Calculated properties

We ran AM05 on TiMo8 [I4/mmm] and found that its density of states within about 0.2 eV of the Fermi level is 0.532 states/eV per atom.
We ran WC on ScZrBi [P4/nmm] and found that its density of states within about 0.2 eV of the Fermi level is 0.934 states/eV per atom.
We ran LDA on TiAl7 [Fm-3m] (+1% biaxial strain in the (001) plane) and found that its density of states within about 0.2 eV of the Fermi level is 0.659 states/eV per atom, its energy relative to the unstrained cell is 1.394 meV/atom and its mean in-plane stress, positive in tension is 1.499 GPa.
When Mn₃Ge [P6₃/mmc] (at 4 GPa) is calculated with r²SCAN (remark: doubtful: the run may have ended in a false, metastable or unconverged electronic or spin state), the density of states within about 0.2 eV of the Fermi level is 0.796 states/eV per atom, the spin polarisation near the Fermi level is -17.79 % and the largest spin moment on one atom is 1.912 μB. In the lab, Mn3Ge (D0_19, P63/mmc) at ambient pressure shows an ordered moment of 2.4 μB (for Mn, 77 K, composition Mn3.4Ge).
When Nb2CS2 [R-3m] (+1.6% uniaxial strain along [11-20], other dimensions held) is calculated with rev-vdW-DF2, the density of states within about 0.2 eV of the Fermi level is 0.329 states/eV per atom, the energy relative to the unstrained cell is 3.272 meV/atom and the uniaxial stress, positive in tension is 4.184 GPa.
When Y3Fe2Au [P4/mmm] is calculated with HSE, the density of states within about 0.2 eV of the Fermi level is 0.510 states/eV per atom, the spin polarisation near the Fermi level is 1.31 % and the largest spin moment on one atom is 3.529 μB.
We ran GGA-PBEsol on Y2Zr2Rh3 [R-3m] (+1% biaxial strain in the (0001) plane) and found that its density of states within about 0.2 eV of the Fermi level is 0.672 states/eV per atom, its energy relative to the unstrained cell is 1.539 meV/atom and its mean in-plane stress, positive in tension is 1.307 GPa.
We ran r²SCAN-L on antiperovskite Sc₃InN and found that its density of states within about 0.2 eV of the Fermi level is 0.507 states/eV per atom.
When Pd3Pt [P63/mmc] is calculated with WC, the density of states within about 0.2 eV of the Fermi level is 2.169 states/eV per atom.
We ran HSE12s on FePtPdCu [F-43m] and found that its density of states within about 0.2 eV of the Fermi level is 0.416 states/eV per atom, its spin polarisation near the Fermi level is -50.14 % and its largest spin moment on one atom is 3.948 μB.
We ran MS0 on Ga₄N₃P [R3m] and found that its density of states within about 0.2 eV of the Fermi level is 0.051 states/eV per atom.
When ordered Ti₂Sn₀.₅Si₀.₅C [P6̄m2] is calculated with AM05, the density of states within about 0.2 eV of the Fermi level is 0.403 states/eV per atom.
We ran HSE06+D3(BJ) on HgF [Fm-3m] and found that its density of states within about 0.2 eV of the Fermi level is 0.346 states/eV per atom and its mean Fermi velocity is 7.256 10⁵ m/s.
We ran HSE on NbRuIr₂ [P4/mmm] and found that its density of states within about 0.2 eV of the Fermi level is 0.385 states/eV per atom and its mean Fermi velocity is 7.698 10⁵ m/s.
When CdO [Fm-3m] (+0.8% biaxial strain in the (001) plane) is calculated with GGA-PBEsol, the density of states within about 0.2 eV of the Fermi level is 0.213 states/eV per atom, the mean Fermi velocity is 2.319 10⁵ m/s, the energy relative to the unstrained cell is 0.990 meV/atom and the mean in-plane stress, positive in tension is 1.577 GPa.
We ran LDA on Y₂Os₂CGe₂ [C2/m] and found that its density of states within about 0.2 eV of the Fermi level is 0.356 states/eV per atom.
When Mg₃RuPd₂Si₃ [P6̄2m] is calculated with SCAN, the density of states within about 0.2 eV of the Fermi level is 0.395 states/eV per atom.
When MnFeNi₂ [Pmmm] is calculated with GGA-PBEsol (remark: not the ground state), the density of states within about 0.2 eV of the Fermi level is 1.242 states/eV per atom, the mean Fermi velocity is 2.261 10⁵ m/s, the spin polarisation near the Fermi level is 39.25 % and the largest spin moment on one atom is 2.284 μB.
We ran SCAN on AuZn2Ge [P4/mmm] and found that its density of states within about 0.2 eV of the Fermi level is 0.311 states/eV per atom and its mean Fermi velocity is 10.60 10⁵ m/s.
We ran MS-PBEl on In₄GeO₃ [I4/mmm] and found that its density of states within about 0.2 eV of the Fermi level is 0.307 states/eV per atom.
When SrSnS3 [Pm-3m] is calculated with LDA, the density of states within about 0.2 eV of the Fermi level is 0.414 states/eV per atom.
We ran GAM on Co₂Pt₂Rh₃ [R3m] and found that its density of states within about 0.2 eV of the Fermi level is 1.335 states/eV per atom, its spin polarisation near the Fermi level is -24.79 % and its largest spin moment on one atom is 2.082 μB.
We ran MS-PBEl on Zr₂PdCu [P4/mmm] and found that its density of states within about 0.2 eV of the Fermi level is 1.041 states/eV per atom and its mean Fermi velocity is 3.309 10⁵ m/s.
When epsilon-Co₃N is calculated with LDA, the density of states within about 0.2 eV of the Fermi level is 1.224 states/eV per atom, the spin polarisation near the Fermi level is -38.09 % and the largest spin moment on one atom is 0.733 μB.
We ran rev-vdW-DF2 on YPt₂B₂C [I4/mmm] and found that its density of states within about 0.2 eV of the Fermi level is 0.356 states/eV per atom.
When CaBiSeS [R3m] is calculated with BEEF-vdW, the density of states within about 0.2 eV of the Fermi level is 0.624 states/eV per atom and the mean Fermi velocity is 3.744 10⁵ m/s.
When Hf₂Co₇ [C2/m] is calculated with rMS-RPBEl, the density of states within about 0.2 eV of the Fermi level is 1.015 states/eV per atom, the spin polarisation near the Fermi level is -53.78 % and the largest spin moment on one atom is 1.526 μB.
When TiV5W2 [I4/mmm] is calculated with LDA, the density of states within about 0.2 eV of the Fermi level is 1.556 states/eV per atom.
When Ti₂AuAg [Pmm2] is calculated with r²SCAN, the density of states within about 0.2 eV of the Fermi level is 0.760 states/eV per atom, the mean Fermi velocity is 3.632 10⁵ m/s, the spin polarisation near the Fermi level is 2.72 %, the largest spin moment on one atom is 0.940 μB and the energy relative to the Pmma structure is 46.25 meV/atom.
We ran PBEsol+SOC on ordered InAs₀.₅P₀.₅ [P4/mmm] (strained +1.5% in shear between [001] and [110]) and found that its density of states within about 0.2 eV of the Fermi level is 0.581 states/eV per atom.
When Ti6NiAl [Pm-3] is calculated with MS-PBEl, the density of states within about 0.2 eV of the Fermi level is 1.267 states/eV per atom.
When Ba₂Cd₂Sb₂O [I4/mmm] is calculated with N12, the density of states within about 0.2 eV of the Fermi level is 0.250 states/eV per atom.